With RPBE//rev-vdW-DF2, we obtain for the reaction C2H6* → 2 CH3* on Ru(0001) (remark: the reactant is unbound in this method, so this means little) an Ea from the adsorbed reactant of 2.46 eV.
Calculations on the surface reaction CH3Br_ads → CH3_ads + Br_ads on single-crystal Mo(321) with rev-vdW-DF2 (remark: this method missed its lab check) yield an Ea from the adsorbed reactant of 0.11 eV and a transition-state energy referenced to the vapour-phase reactant of -0.93 eV.